DFT results

Formula, Case, Theory, Remark, Result
O vacancy with added 2 F near the interface of HfO2/SiO2 on Si(001), interface 1 (upper Si(001) against SiO2) + 0.1 Å into a-SiO2, HISS, one site in one model; not checked against measurements, "energy required to remove 2 F as free atoms, with the charge staying at 0 9.60 eV; Eb(2 F), free-atom reference, positive if bound, EF at EV(Si) 9.60 eV; binding energy w.r.t. 2 gas-phase F atoms (positive when bound), mid-gap Fermi level of Si 9.60 eV; binding energy w.r.t. 2 gas-phase F atoms (positive when bound), Fermi level at the conduction band edge of Si 9.60 eV"
an O vacancy with added 2 F near the interface of amorphous HfO2 on amorphous InGaZnO4, 2.0 Å into the amorphous InGaZnO4 from interface 2, HSE06, one site in one model; a nearby site is lower; a lower state of another sort isn't counted; a lower structure may be missing; not checked against measurements, "total binding energy with respect to 2 isolated F atoms (positive = stable), Fermi level at the a-InGaZnO4 conduction band edge 8.16 eV"
missing nitrogen atom with 2 added fluorine atoms near the GaN(0001)/Al2O3 interface, "Ga-face GaN(0001)/Al2O3, interface no. 1, 1.5 Å on the GaN side", r²SCAN, one site in one model; the defect moves or rebonds away from this site; includes a wider rearrangement of the stack; a lower state of another sort isn't counted; not checked against measurements, "dissociation energy into 2 free F atoms, Fermi level at the VBM of GaN 7.11 eV"
an O vacancy with added 2 F near the interface of SiO2 on the polar faces of 4H-SiC, "0.7 Å into the amorphous SiO2 from interface 2, the C face, (000-1), of 4H-SiC against SiO2", r²SCAN, one site in one model; the defect moves or rebonds away from this site; its depth differs with its charge; not checked against measurements, "energy required to remove 2 F as free atoms, with the charge staying at -2 10.94 eV"